Calculations on a Zn atom (neighbours O at 1.89, 1.91 and 2.20 Å; H at 1.65 Å; nearest metal Ga at 2.96 Å; 1.65 Å from the defect) at an O vacancy holding one H (charge +1; as H on metal; the missing O was bonded to 1 In, 1 Ga and 2 Zn; nearest metals Zn at 1.7 Å, Zn at 1.9 Å, Ga at 2.2 Å, In at 2.5 Å and Zn at 3.1 Å) in amorphous InGaZnO4 with a low mass density of 4.75 g cm⁻³ with HSE06 ΔSCF on r2SCAN geometries (remark: not checked against measurements; a learned potential made the glass; without the cell's charged background, about 0.2 eV higher per unit of positive charge) yield a core-level Zn 2p binding-energy shift (relative to its element's mean in the defect-free film) of 0.41 eV.